Calculated properties

We ran r2SCAN on r2SCAN+rVV10 geometries on intact adsorbed AlEt3 on (101)-oriented α-cristobalite SiO2 with a single-silanol surface concentration of 4.9 × 10¹⁴ cm⁻² (coverage 0.61 per nm²) and found that its adsorption-induced vacuum level shift ΔE_vac (relative to the surface without adsorbate) is 0.21 eV.